Calculated properties

1. nitrogen-containing SiO₂ on the ±(0001) surfaces of 4H-SiC, O atom (bonded to 1 H at 1.02 Å and 1 Si at 1.58 Å with an angle of 109°; bonded to the added H; 1.3 Å into the amorphous SiO2 from the interface at the C face (000-1) of 4H-SiC) at interstitial H (charge -1; 0.5 Å into the amorphous SiO2 from the interface at the C face (000-1) of 4H-SiC) in a stack: HSE (remark: one small model of the interface; its carriers may lie in a trap of the stack's own; the H stays a proton, with its electrons on the stack's own atoms) q_O (IAO, ground state) -0.89 e
2. a-Al₂O₃/a-In₃GaZn₂O₈ stack, O atom (bonded to 1 Zn at 1.98 Å and 3 In at 2.14 to 2.36 Å; 4.6 Å from the defect's centre; 2.5 Å into the amorphous In3GaZn2O8 from the interface) at an O vacancy (charge +2; 5.2 Å into the amorphous In3GaZn2O8 from the interface) in a stack: HSE (remark: one small model of the interface; includes a wider rearrangement of the stack) q_O (IAO, ground state) -0.96 e
3. ZrO₂/SiO₂/(001) Si heterostructure, O atom (bonded to 1 Si at 1.61 Å and 1 Zr at 2.05 Å with an angle of 95°; 2.1 Å from the defect's centre; 2.4 Å into the amorphous SiO2 from the SiO2/ZrO2 interface nearest the channel's upper face) at interstitial H (charge -1; 2.8 Å into the amorphous SiO2 from the Si/SiO2 interface at the channel's upper face) in a stack: HSE (remark: one small model of the interface; atoms move off their sites) q_O (IAO, ground state) -0.89 e
4. HfO₂/SiO₂/(110) Si heterostructure, O atom (bonded to 3 Hf at 2.00 to 2.20 Å; 2.7 Å from the defect's centre; 4.8 Å into the amorphous HfO2 from the SiO2/HfO2 interface nearest the channel's lower face) at interstitial H (charge -1; 3.7 Å into the amorphous HfO2 from the SiO2/HfO2 interface nearest the channel's lower face) in a stack: HSE (remark: one small model of the interface; includes a wider rearrangement of the stack) q_O (IAO, ground state) -0.77 e
5. Si(001)–SiO₂ interface, O atom (bonded to 2 Si at 1.62 Å with an angle of 132°; 3.2 Å from the defect's centre; 3.0 Å into the amorphous SiO2 from the interface) at a Si dangling bond (backed by three Si, a model of the Pb1 centre) with added CH3 (charge 0; 0.5 Å into the amorphous SiO2 from the interface) in a stack: HSE (remark: one small model of the interface) q_O (IAO, ground state) -0.93 e
6. cation-terminated In₀.₅Ga₀.₅As(001)/Al₂O₃ heterostructure, O atom (bonded to 3 Al at 1.75 to 1.87 Å; 2.9 Å from the defect's centre; 2.8 Å into the amorphous Al2O3 from the interface) at an O vacancy (charge +2; 0.8 Å into the amorphous Al2O3 from the interface) in a stack: HSE (remark: one small model of the interface; the alloy is an ordered stand-in; atoms move off their sites) q_O (IAO, ground state) -0.88 e